DFT results

At the PET-OMat-S+D3(BJ) (machine-learned potential) level, Ag_Cd (site 2 of 2) in AcBiCd2O6 (R3) (1 of 6 replaced) shows a substitution energy of 2.65 eV. At the r²SCAN level, Ag3Cu (R-3m) shows a lattice constant a of 2.847 Å, a lattice constant c of 54.51 Å, a density of 10.08 g/cm³, a mean distance to the nearest neighbour of 2.711 Å and a shortest distance between two atoms of 2.462 Å. According to rVV10, As substituting for Se (site 3 of 4) in Hf2ZrSnSe8 (P2/m) (1 in 16) has a density of states within about 0.4 eV of the Fermi level of 0.275 states/eV per atom. According to PET-OMat-S (machine-learned potential), Ag8CuSn2 (C2/m) has an energy of formation of 0.01 eV/atom. According to PBEsol, neutral V_Mn (site 1 of 2) in Cs2Mn3Se4 (Ibam) (36-atom supercell, referenced to the pure elements) (remark: not the ground state; doubtful: it relaxed to a cell whose proportions differ from the given one's by over 8%) has a defect formation energy of 0.44 eV. At the PBEsol+U level, neutral Cr_Pd in a sheet of CrO6Pd2 (cell size N_atoms = 27) shows a net spin moment of the cell of 8 μB and a largest spin moment on one atom of 2.479 μB. According to vdW-DF3-opt1, Al4CuMo(101) surface (P4/mmm) (film 13.5 angstroms in thickness) (remark: doubtful: the cells may differ in a second way, such as a distortion that only some of them made, so their differences needn't come from the stated change) has a work function of 4.28 eV. According to PBEsol+DMFT, F6FeY (C2/m) has a largest lasting moment of a d shell in the paramagnet of 4.808 μB and a largest instantaneous moment of a d shell of 4.826 μB. At the PBEsol level, Pd3SeTe3 (Cm) shows a density of states within about 0.4 eV of the Fermi level of 0.492 states/eV per atom, a shear modulus (Hill average) of 26.42 GPa, a Young's modulus (Hill average) of 71.94 GPa, an energy of mixing from Pd3Te4 and Pd3Se4 in the C2/m structure of 8.125 meV/atom, a Poisson's ratio (Hill average) of 0.361 and a longitudinal speed of sound in a polycrystal of 3.781 km/s. According to r²SCAN, a neutral La vacancy (site 1 of 2) in La2Cd2PSbO2 (P4mm) (32-atom cell, from the pure elements) (remark: doubtful) has a defect formation energy of 7.20 eV. According to HSE06+D3(BJ), S_Te (3-fold site) in In3Te4 (R-3m) (1 of 16 replaced) has a substitution energy of -0.49 eV. According to HSE06, F16La3Na3O2Sr3 (P1) (two solute atoms far from each other) has a calculated widest gap near the Fermi level of 4.047 eV, a calculated gap between filled and empty levels of 3.352 eV, a net spin moment of the cell of 2 μB and a largest spin moment on one atom of 0.915 μB. At the PBEsol level, HfZr2 (Cmcm) shows a volume of 22.2 Å³/atom. At the r²SCAN level, HfNi2Si2(100) surface (P4/nmm) (film 7.4 angstroms in thickness) shows a calculated band gap of 0.00 eV. According to HSE06, neutral V_H in AcBeGeH (P3m1) (36-atom supercell, referenced to the pure elements) (remark: doubtful: it includes the strain energy of another functional's geometry) has a defect formation energy of 1.04 eV. According to BLYP, Cd2MgSe5Zn2(11-20) surface (R3m) (film 4.1 angstroms in thickness) has an ionization energy of 5.71 eV. At the PBEsol level, N3ScTi2(010) surface (Immm) (film 6.4 angstroms in thickness) shows a surface energy of 1.42 J/m2. According to PET-MAD-S 1.6 (machine-learned potential), the (100) surface of V7Ge (I4/mmm) (6.3 Å film) has a surface energy of 2.57 J/m2. At the r²SCAN level, Ta8V(100) surface (I4/mmm) (film 9.7 angstroms in thickness) shows a surface energy of 2.56 J/m2. According to LDA, antiperovskite Ca3NTl has a density of states within about 0.4 eV of the Fermi level of 0.703 states/eV per atom. According to BLYP, an ultrathin sheet of palladium selenite has an ionization energy of 4.64 eV. According to r²SCAN, neutral V_O in IrOSc3 (Cmcm) (cell size N_atoms = 30) has a mean outward shift of the defect site's first shell of neighbours of 0.049 Å and a largest shift of a host atom of 0.057 Å. According to LDA, N_O (next to 1 Nb) in FNbO4Zr (P2221) (1 of 16 replaced) (remark: doubtful: it includes the strain energy of another functional's geometry) has a substitution energy of 5.19 eV. At the HSE06 level, Pb5SSe2Te2(100) surface (I4mm) (film 9.3 angstroms in thickness) shows a calculated band gap of 1.19 eV. According to PBEsol, AsO3Sc (R3m) has an elastic constant C33 of 93.72 GPa, an elastic constant C44 of 22.36 GPa, a Poisson's ratio (Hill average) of 0.346, a longitudinal speed of sound in a polycrystal of 5.824 km/s, a transverse speed of sound in a polycrystal of 2.825 km/s and an elastic Debye temperature of 388.4 K. According to HSE06+D3(BJ), P substituting for S (site 4 of 6) in ZrSn3S6Se2 (P3m1) (1 in 18) has a calculated widest gap near the Fermi level of 0.692 eV, a calculated gap between filled and empty levels of 0.692 eV, a net spin moment of the cell of 1 μB and a largest spin moment on one atom of 0.440 μB. At the HSE06 level, Se_S (site 2 of 3) in a sheet of S3TeW2 (16.7% Se-doped) (remark: doubtful) shows an ionization energy of 6.26 eV. According to PBEsol, AlGa2N2P (P63mc) has a bulk modulus of 136 GPa. According to r²SCAN, Cd_Cr in Cr4MgMnSe8 (I-4m2) (1 of 8 replaced) has a net spin moment of the cell of 30 μB and a largest spin moment on one atom of 4.330 μB. At the AM05 level, Zr_Hf in Ag3HfS4 (P-43m) (1 of 4 replaced) (remark: doubtful: it includes the strain energy of another functional's geometry) shows a substitution energy of 0.07 eV. According to r²SCAN+D3(BJ)-ATM, CdS2Se3Zn4(100) surface (Imm2) (film 7.9 angstroms in thickness) has an ionization energy of 6.06 eV. At the r²SCAN level, CGaV2(11-20) surface (R-3m) (film 7.3 angstroms in thickness) shows a surface energy of 2.60 J/m2.